Computed values

[DFT-r2SCAN] Sn-doped BAs (F-43m, 6.25% of B sites substituted, 2.3×10²¹ cm⁻³), periodic dopant array, charge state q = 0, cell fixed to the undoped r2SCAN lattice, local symmetry -43m (remark: not checked against measurements): ⟨dNN⟩ around Sn = 2.437 Å, displacement of the Sn atom from its ideal lattice site = 0.00 Å, average first-shell distance around the replaced atom in the undoped lattice = 2.072 Å